First-principles data

Ca1 La2 Zn1 (P4mm), (110) surface plane, 7.7 Å film by r2SCAN meta-GGA -> surface energy 0.7 J/m²
Ge2 Hf1 Ni2 (I4/mmm), (100) surface plane, 3.8 Å film by r2SCAN meta-GGA -> surface energy 1.7 J/m²
CdZnSeTe (Cc), (010) surface, 12.9 Å film by r2SCAN meta-GGA -> surface energy 0.3 J/m²
Ba2 In1 Zn1 (Fm-3m), (110) surface plane, 8.7 Å film by r²SCAN+SOC -> surface energy 0.5 J/m²
Y3Te2Se (I4/mmm), (110) surface, 8.9 Å film by r2SCAN meta-GGA -> surface energy 0.4 J/m²
Cd1 K2 P2 Rb2 (R-3m), (11-20) surface plane, 14.5 Å film by MACE-MPA-0 (machine-learned potential) -> surface energy 0.2 J/m²
B2 C1 Rh2 Y1 (I4/mmm), (100) surface plane, 9.4 Å film by GGA-PBEsol -> surface energy 2.1 J/m²
Al1 Mg1 Pt2 (P4/mmm), (110) surface plane, 10.2 Å film by r²SCAN+SOC (remark: doubtful: it includes the strain energy of another functional's geometry) -> surface energy 1.6 J/m²
Cu3 Ni1 (Pmmn), (001) surface plane, 17.2 Å film by HSE12s (remark: doubtful: it includes the strain energy of another functional's geometry) -> surface energy 1.3 J/m²
Pd2P (Cmc21), (010) surface, 8.3 Å film by GGA-PBEsol -> surface energy 1.2 J/m²
YNbSi (P4/nmm), (100) surface, 9.9 Å film by MACE-MPA-0 (machine-learned potential) -> surface energy 1.6 J/m²
F1 O4 Rb3 (I4/mmm), (100) surface plane, 4.0 Å film by GGA-PBEsol -> surface energy 0.3 J/m²
Au4 Ga2 In1 (R-3m), (10-11) surface plane, 10.9 Å film by HSE06 hybrid DFT (remark: doubtful: it includes the strain energy of another functional's geometry) -> surface energy 0.5 J/m²
Pd3 Pt5 (P4/mmm), (110) surface plane, 7.8 Å film by HSE06 hybrid DFT (remark: doubtful: it includes the strain energy of another functional's geometry) -> surface energy 1.8 J/m²
Al1 Mg1 Sc1 Y1 (F-43m), (110) surface plane, 7.5 Å film by vdW-DF3-opt2 (remark: doubtful: it includes the strain energy of another functional's geometry) -> surface energy 1.3 J/m²
Ca1 Cu1 Mg1 (Pbcm), (100) surface plane, 5.7 Å film by GGA-PBEsol -> surface energy 0.7 J/m²
Ga2 Pd2 Sc1 Y1 (P-3m1), (10-10) surface plane, 11.4 Å film by GGA-PBEsol -> surface energy 1.9 J/m²
Ga2 Ni8 Sb1 (C2/m), (001) surface plane, 5.5 Å film by PET-OMat-S (machine-learned potential) -> surface energy 1.9 J/m²
Au1 Ca1 Zn3 (Cmcm), (110) surface plane, 10.2 Å film by DFT-LDA (remark: doubtful: it includes the strain energy of another functional's geometry) -> surface energy 1.2 J/m²
S2 Sn1 Sr1 (Cm), (010) surface plane, 5.9 Å film by r2SCAN meta-GGA -> surface energy 0.2 J/m²
orthorhombic BeSiN2, (100) surface plane, 12.4 Å film by WC (remark: doubtful: it includes the strain energy of another functional's geometry) -> surface energy 2.8 J/m²
Hf5 Ru4 Zn1 (P4/mmm), (101) surface plane, 12.6 Å film by r2SCAN meta-GGA -> surface energy 2.8 J/m²
C1 F1 Sr1 (C2/m), (010) surface plane, 10.2 Å film by DFT-LDA -> surface energy 0.9 J/m²
Ir1 Ni1 (R-3m), (10-10) surface plane, 5.3 Å film by HSE06 hybrid DFT (remark: doubtful: it includes the strain energy of another functional's geometry) -> surface energy 1.9 J/m²